DFT results

* ZrAl [#63], 0.2 at% Al above stoichiometry: RPBE + dilute-defect thermodynamics (remark: the same calculation in r2SCAN missed its lab check on diffusion in compounds) effective activation energy of Al vacancy diffusion along the c axis at 300 °C (formation + migration) 3.55 eV, effective activation energy of Zr vacancy diffusion along the c axis at 300 °C (formation + migration) 3.58 eV, effective activation energy for diffusion along c via the Al antisite-vacancy pair at 300 °C (formation + migration) 3.32 eV, effective activation energy for diffusion along c via the Zr antisite-vacancy pair at 300 °C (formation + migration) 5.51 eV, apparent activation energy for diffusion parallel to c by the Al interstitial mechanism at 300 °C, formation and migration energies combined 3.15 eV, apparent activation energy for diffusion parallel to c by the Zr interstitial mechanism at 300 °C, formation and migration energies combined 4.84 eV